{"compound": "BN", "space_group": "F-43m", "system": "Be on B's site next to a vacancy of N, charge +1, spin 1/2, about C3v symmetry, nucleus: B with 4 N at 1.55 to 1.61 Å, 2.4 Å from the atom with the most spin, mean of 3 alike", "method": "r2SCAN on HSE06 geometries", "¹¹B quadrupolar coupling constant C_Q [MHz]": 0.71, "atomic spin population (Voronoi partitioning) [electrons]": 0.006}